Computed values

PBEsol on HSE06 geometries gives a Mg–C defect pair (MgZr–CO) in monoclinic ZrO2 (charge +1, spin 1/2, on the O site with 3 Zr at a mean 2.09 Å, about C1 symmetry, nucleus: Zr with 7 O at 2.10 to 2.20 Å, 3.36 Å from the atom with the most spin) (remark: this charge is never the stable one) a quadrupole coupling eQVzz/h of ⁹¹Zr of -29.9 MHz and a net spin on the atom (in its Voronoi cell) of 0.013 electrons.